According to DFT-HSE06, the Hf-Mn-Ag compound Hf3Mn2Ag [P4/mmm] has a density of states within about 0.2 eV of the Fermi level of 0.384 states/eV per atom, a shear modulus (Hill average) of 74.07 GPa, a Young's modulus (Hill average) of 188.6 GPa, an elastic constant C11 of 283.9 GPa, an elastic constant C12 of 68.17 GPa and an elastic constant C13 of 90.75 GPa.
At the AM05 level, the Y-Ga-Sn compound YGaSn [P6/mmm] shows a volume of 22.9 Å³/atom.
According to GFN1-xTB (tight binding), CoNiSi2 (cobalt nickel silicide) [Pmc2_1] (ε_biax = -1% in the (001) plane) has an energy relative to the unstrained cell of 1.267 meV/atom and a mean in-plane stress, positive in tension of -1.565 GPa.
At the DFT-PBEsol level, ZrTaFe7 [Cm] shows a density of 9.698 g/cm³, a mean distance to the nearest neighbour of 2.404 Å, a lattice constant a of 4.590 Å, a lattice constant b of 8.342 Å, a lattice constant c of 6.351 Å and a β of the conventional cell of 111.0 °.
According to MACE-MPA-0 (machine-learned potential), YTiGe (yttrium titanium germanide) [P4/nmm] has a shear modulus (Hill average) of 54.32 GPa, a Young's modulus (Hill average) of 133.6 GPa, an elastic constant C11 of 136.0 GPa, an elastic constant C12 of 68.81 GPa, an elastic constant C13 of 46.92 GPa and an elastic constant C33 of 145.9 GPa.
At the TM level, SnSi4CGe4 [I-4m2] (+2.25% [110]/[001] shear strain) shows a density of states within about 0.2 eV of the Fermi level of 0.169 states/eV per atom.
According to DFT-r2SCAN, Li2MgBr4 [Cmmm] (+1.6% uniaxial strain along [010]) has an energy relative to the unstrained cell of 0.504 meV/atom and a uniaxial stress, positive in tension of 0.442 GPa.
At the DFT-HSE06 level, Sr2TiSnO6 (strontium titanium tin oxide) [Pmm2] shows a calculated smallest direct gap of 4.548 eV.